Compound; Space group; Case; Functional; Remark; Result
Y3HfN4; Cmmm; (201) surface; RPBE; -; RPBE adsorption energy of O -0.389 eV
Fe3Pd8; C2/m; (31-2) surface, slab: large; RPBE; -; "RPBE adsorption energy of O 0.30 eV; CO adsorption energy (RPBE) -0.99 eV; energy of adsorption of O minus that of CO using the Hammer–Hansen–Nørskov revised PBE (RPBE) functional 1.283 eV"
PtPd3S4; P42/m; -; RPBE; -; "RPBE adsorption energy of O 1.38 eV; energy of adsorption of O minus that of OH using the Hammer–Hansen–Nørskov revised PBE (RPBE) functional 0.91 eV"
hollandite-type Cr4KO8(100); -; -; RPBE; -; "RPBE adsorption energy of O 1.07 eV; RPBE adsorption energy of Cl -0.37 eV; RPBE adsorption energy difference E_ads(O) − E_ads(Cl) 1.45 eV"
CrB-type YGe(010); -; -; RPBE; -; RPBE adsorption energy of O -1.40 eV
BaPd3Ag2; P6/mmm; (10-10) surface; RPBE; -; RPBE adsorption energy of O 0.95 eV
HfTi2; P6/mmm; (10-11) surface; RPBE; -; RPBE adsorption energy of O -3.088 eV
fcc Ir; Fm-3m; (111) surface; RPBE; -; "RPBE adsorption energy of O 0.93 eV; CO adsorption energy (RPBE) -1.72 eV; energy of adsorption of O minus that of CO using the Hammer–Hansen–Nørskov revised PBE (RPBE) functional 2.64 eV"
ZnTi4N2(0001); R-3m; slab: large; RPBE; -; RPBE adsorption energy of O -2.928 eV
Mn3Ta(0001); P3m1; -; RPBE; -; "RPBE adsorption energy of O -1.64 eV; RPBE adsorption energy of N -1.46 eV; RPBE adsorption energy difference E_ads(N) − E_ads(O) 0.177 eV"
Ni8As(301); I4/mmm; -; RPBE; -; RPBE adsorption energy of O 0.175 eV
HgTe; F-43m; (100) surface; RPBE; relaxed again to a volume 9% larger than its try's; "RPBE adsorption energy of O 2.102 eV; OOH adsorption energy (RPBE) 4.97 eV; energy of adsorption of O minus that of OOH using the Hammer–Hansen–Nørskov revised PBE (RPBE) functional -2.87 eV"
AgPrAs2(411); Pnma; slab: large; RPBE; -; RPBE adsorption energy of O 0.129 eV
CsCl-type NiMn(110); -; -; RPBE; -; RPBE adsorption energy of O -0.461 eV
CuK5As2(0001); P63/mmc; -; RPBE; relaxed again to a volume 13% larger than its try's; "RPBE adsorption energy of O 0.41 eV; CO adsorption energy (RPBE) -0.23 eV; energy of adsorption of O minus that of CO using the Hammer–Hansen–Nørskov revised PBE (RPBE) functional 0.64 eV"
CuMn2O4 (copper manganite); I41/amd; (110) face; RPBE; -; "RPBE adsorption energy of O 1.95 eV; RPBE adsorption energy of Cl -0.14 eV; RPBE adsorption energy difference E_ads(O) − E_ads(Cl) 2.09 eV"
Cu2GeTe3; Imm2; (010) surface, slab: large; RPBE; -; RPBE adsorption energy of O 1.719 eV
YNi5; P6/mmm; (0001) surface, slab: large; RPBE; -; RPBE adsorption energy of O -0.722 eV
Y3Ge2(001); P4/mbm; slab: large; RPBE; -; RPBE adsorption energy of O -3.13 eV
Ni5Gd(10-10); P6/mmm; -; RPBE; -; RPBE adsorption energy of O -1.592 eV
CuAl2-type NiTa2(110); -; -; RPBE; -; "RPBE adsorption energy of O -2.43 eV; OOH adsorption energy (RPBE) 1.90 eV; energy of adsorption of O minus that of OOH using the Hammer–Hansen–Nørskov revised PBE (RPBE) functional -4.33 eV"
Ga4Fe3Si(10-1); P-1; -; RPBE; -; "RPBE adsorption energy of O -0.58 eV; RPBE adsorption energy of N 0.03 eV; RPBE adsorption energy difference E_ads(N) − E_ads(O) 0.611 eV"
AlTh2; I4/mcm; -; RPBE; -; RPBE adsorption energy of O -2.599 eV
Ti3Hf2Si4(110); P41212; slab: large; RPBE; -; RPBE adsorption energy of O -2.661 eV